DFT results

Calculations on a Re substitutional on Al (Re_Al) in wurtzite AlN (space group P6_3mc, #186) (net spin 0 μB at charge 0 and 1 μB at charge -1, in a metastable form at charge -1) with DD-r2SCAN (remark: such values missed their lab check) yield a vertical luminescence energy for conduction-band electron capture, initial defect charge 0 of 0.81 eV, a vertical photoionization energy for electron emission from charge state -1 of 2.37 eV, a vertical optical emission energy, defect to valence band, charge -1 before capture of 4.28 eV and a vertical photoionization energy for hole emission from charge state 0 of 5.84 eV. Calculations on a N substitutional on O (N_O) in rhombohedral perovskite AlLaO3 (net spin 1 μB at charge 0 and 0 μB at charge -1) with HISS (remark: such values missed their lab check) yield a vertical luminescence energy for conduction-band electron capture, initial defect charge 0 of 2.39 eV, a vertical photoionization energy for electron emission from charge state -1 of 4.67 eV, a vertical optical emission energy, defect to valence band, charge -1 before capture of 1.49 eV and a vertical photoionization energy for hole emission from charge state 0 of 3.77 eV. With r2SCAN meta-GGA, we obtain for a defect pair of an Al substitutional on Si and a missing N atom (Al_Si–V_N) in β-Si3N4 (on the N site with 3 Si neighbours at a mean 1.73 Å, net spin 1 μB at charge +1 and 0 μB at charge 0) (remark: one charge is never the lowest (negative U); one charge would lose its carrier to a band; such energies were too low in their lab check) a vertical luminescence energy for conduction-band electron capture, initial defect charge +1 of 3.48 eV and a vertical photoionization energy for hole emission from charge state +1 of 1.51 eV. With HSE06 hybrid DFT, we obtain for Sn on Zn's site next to interstitial H in wurtzite ZnO (space group P63mc) (net spin 1 μB at charge +2 and 0 μB at charge +1) (remark: one charge is never the lowest (negative U); the pair isn't bound at some charges; such energies were too low in their lab check) a vertical luminescence energy for conduction-band electron capture, initial defect charge +2 of 0.75 eV, a vertical photoionization energy for electron emission from charge state +1 of 2.47 eV, a vertical optical emission energy, defect to valence band, charge +1 before capture of 0.07 eV and a vertical photoionization energy for hole emission from charge state +2 of 1.79 eV. With r2SCAN meta-GGA, we obtain for the Si self-interstitial (Si_i) in c-Si (net spin 0 μB at charge 0 and 1 μB at charge -1) (remark: one charge would lose its carrier to a band; such energies were too low in their lab check) a vertical optical emission energy, defect to valence band, charge -1 before capture of 0.73 eV. With DD-r2SCAN, we obtain for the O self-interstitial (O_i) in hexagonal La2O3 (net spin 1 μB at charge +1 and 0 μB at charge 0) (remark: one charge is never the lowest (negative U); such values missed their lab check) a vertical luminescence energy for conduction-band electron capture, initial defect charge +1 of 3.75 eV. With HISS, we obtain for Co on Ti's site in anatase TiO2 (space group I41/amd) (net spin 2 μB at charge +1 and 1 μB at charge 0) (remark: the same atoms are lower as another defect; a lower electronic state was found; such values missed their lab check) a vertical luminescence energy for conduction-band electron capture, initial defect charge +1 of 1.65 eV. Calculations on a substitutional Au dopant (Au_C) in diamond (C) (net spin 3 μB at charge 0 and 2 μB at charge -1) with DD-r2SCAN (remark: such values missed their lab check) yield a vertical luminescence energy for conduction-band electron capture, initial defect charge 0 of 1.76 eV, a vertical photoionization energy for electron emission from charge state -1 of 2.12 eV, a vertical optical emission energy, defect to valence band, charge -1 before capture of 3.46 eV and a vertical photoionization energy for hole emission from charge state 0 of 3.82 eV. With r2SCAN meta-GGA, we obtain for Hf on In's site next to a vacancy of Ga in InGaZnO4 (space group P2/m) (with its cations ordered, on the In site with 6 O neighbours at a mean 2.19 Å, net spin 0 μB at charge +2 and 1 μB at charge +1, in a metastable form at charge +2 and +1) (remark: the same atoms are lower as another defect; the spin is unsure; may be a broken-symmetry spin state; such energies were too low in their lab check) a vertical luminescence energy for conduction-band electron capture, initial defect charge +2 of 1.17 eV and a vertical photoionization energy for hole emission from charge state +2 of 0.62 eV. With HSE06 hybrid DFT, we obtain for Si on Hf's site in HfZrO4 (space group Pc) (net spin 0 μB at charge 0 and 1 μB at charge -1, in a metastable form at charge 0) (remark: the host also self-traps holes; such energies were too low in their lab check) a vertical optical emission energy, defect to valence band, charge -1 before capture of 2.74 eV. Calculations on a P substitutional on S (P_S) in zinc-blende ZnS (space group F-43m, #216) (net spin 1 μB at charge +2 and 0 μB at charge +1) with r2SCAN meta-GGA (remark: one charge is never the lowest (negative U); the spin is unsure; one charge would lose its carrier to a band; such energies were too low in their lab check) yield a vertical luminescence energy for conduction-band electron capture, initial defect charge +2 of 2.52 eV and a vertical photoionization energy for hole emission from charge state +2 of 0.19 eV. With HISS, we obtain for a Mg substitutional on Hf (Mg_Hf) in ferroelectric orthorhombic HfO2 (net spin 1 μB at charge -1 and 0 μB at charge -2) (remark: one charge is never the lowest (negative U); such values missed their lab check) a vertical luminescence energy for conduction-band electron capture, initial defect charge -1 of 3.70 eV, a vertical photoionization energy for electron emission from charge state -2 of 6.75 eV, a vertical optical emission energy, defect to valence band, charge -2 before capture of 0.22 eV and a vertical photoionization energy for hole emission from charge state -1 of 3.27 eV. Calculations on a defect pair of a C substitutional on Al and a missing O atom (C_Al–V_O) in corundum (Al2O3) (net spin 2 μB at charge -1 and 1 μB at charge -2) with HISS (remark: the same atoms are lower as another defect; it has rearranged away from the named sites; such values missed their lab check) yield a vertical luminescence energy for conduction-band electron capture, initial defect charge -1 of 2.23 eV, a vertical photoionization energy for electron emission from charge state -2 of 6.03 eV, a vertical optical emission energy, defect to valence band, charge -2 before capture of 3.42 eV and a vertical photoionization energy for hole emission from charge state -1 of 7.21 eV. Calculations on a vanadium substitutional on Hf in hafnon (HfSiO4) (net spin 1 μB at charge 0 and 2 μB at charge -1) with DD-r2SCAN (remark: such values missed their lab check) yield a vertical luminescence energy for conduction-band electron capture, initial defect charge 0 of 4.42 eV, a vertical photoionization energy for electron emission from charge state -1 of 6.95 eV, a vertical optical emission energy, defect to valence band, charge -1 before capture of 1.64 eV and a vertical photoionization energy for hole emission from charge state 0 of 4.16 eV. Calculations on the Fe interstitial (Fe_i) in α-GaN (net spin 4 μB at charge +2 and 3 μB at charge +1) with DD-r2SCAN (remark: such values missed their lab check) yield a vertical luminescence energy for conduction-band electron capture, initial defect charge +2 of 0.95 eV, a vertical photoionization energy for electron emission from charge state +1 of 2.31 eV, a vertical optical emission energy, defect to valence band, charge +1 before capture of 1.38 eV and a vertical photoionization energy for hole emission from charge state +2 of 2.74 eV. With r2SCAN meta-GGA, we obtain for a Ni substitutional on Zr (Ni_Zr) in monoclinic ZrO2 (space group P2_1/c, #14) (net spin 2 μB at charge +2 and 1 μB at charge +1, in a metastable form at charge +1) (remark: the same atoms are lower as another defect; one charge would lose its carrier to a band; such energies were too low in their lab check) a vertical luminescence energy for conduction-band electron capture, initial defect charge +2 of 3.60 eV.